Simulation summary

hydroxylated monoclinic HfO2(-111) surface (2.3 terminal OH/nm², 2.3 bridging OH/nm²), Co atom (bonded to 7 C, and to Hf of the surface) of intact adsorbed CoCp(CO)2, surface concentration Γ = 0.76 nm⁻² by HSE06 ΔSCF on r²SCAN+rVV10 geometries (remark: its lab check passed, but had no case like this; its calibration, in a metal, may not carry over; a bond of the surface opens; less sure for a transition metal in a compound) → cobalt 2p3/2 ionisation energy referred to the adsorbate-free surface's vacuum level after calibration against a single measured line 785.20 eV
bare (0001)-oriented cobalt surface, Co atom (in C10H8Co; bonded to 10 C, and to Co of the surface) of reacted CoCp2 (split into C10H8Co (on Co) and 2 × H (on Co)), surface concentration Γ = 1.19 nm⁻² by r²SCAN ΔSCF on r²SCAN+rVV10 geometries (remark: its lab check passed, but had no case like this; its calibration, in a metal, may not carry over; other products may be lower; less sure for a transition metal in a compound) → Co 2p3/2 BE (vs. E_F, one-point calibration to experiment) 779.43 eV
CoSi2(111) without adsorbates, its outer trilayer consisting of one Co plane between two Si planes, surface Co atom (bonded to 7 Si, and to Si of the adsorbate; 0.4 Å below the adsorbate-free surface's top heavy atom) beside reacted SiHCl3 (split into Cl2Si (on Co and Si), H (on Si) and Cl (on Co and Si)), surface concentration Γ = 0.91 nm⁻² by PBEsol ΔSCF on r²SCAN+rVV10 geometries (remark: its lab check passed, but had no case like this; its calibration, in a metal, may not carry over; other products may be lower) → Co 2p3/2 BE (vs. E_F, one-point calibration to experiment) 778.92 eV
bare RuAl(110), Co atom (bonded to 6 C, and to 2 Al and 2 Ru of the surface) of intact adsorbed CoCp2, coverage 1.00 per nm² by RPBE ΔSCF on r²SCAN+rVV10 geometries (remark: its lab check passed, but had no case like this; partly dissociated, with a bond stretched by over 18%; its calibration, in a metal, may not carry over; at best metastable, as a reacted form is lower; less sure for a transition metal in a compound) → Co 2p3/2 BE (vs. E_F, one-point calibration to experiment) 778.63 eV
non-crystalline Al2O3 carrying 7.2 OH per nm² of surface, Co atom (bonded to 7 C) of intact adsorbed CoCp(CO)2, surface concentration Γ = 0.90 nm⁻² by HSE06 ΔSCF on r²SCAN+rVV10 geometries (remark: its lab check passed, but had no case like this; one small patch, and a learned potential made the glass; the surface is metastable, as it has a lower form; its calibration, in a metal, may not carry over; less sure for a transition metal in a compound) → cobalt 2p3/2 ionisation energy referred to the adsorbate-free surface's vacuum level after calibration against a single measured line 786.63 eV